{"formula": "α-Al2O3", "sg": "R-3c", "case": "C on Al's site next to interstitial O, charge +2, spin 1/2, about C1 symmetry, nucleus: Al with 6 O at 1.79 to 2.10 Å, 1.93 Å from the atom with the most spin", "xc": "PBEsol on HSE06 geometries", "aluminum-27 nuclear quadrupole coupling eQV_zz/h [MHz]": 2.96, "∫(ρ↑ − ρ↓) dV over the atom's Voronoi cell [electrons]": -0.004}